| Compound | Space group | Case | Theory | Lattice heat conductivity [W/m·K] | Lattice thermal conductivity κl in the absence of isotopic disorder [W/m·K] | Lattice thermal conductivity κL for 100 nm grains [W/m·K] | Lattice thermal diffusivity αL [mm²/s] | Heat capacity at constant volume (Cv) [MJ/(m³ K)] | Heat-capacity-weighted anharmonic phonon linewidth as a percentage of frequency |
|---|---|---|---|---|---|---|---|---|---|
| Li16N8Nb2O | R-3 | 300 K | r²SCAN | 5.2 | 5.3 | 4.1 | 1.7 | 3.07 | 3.3 |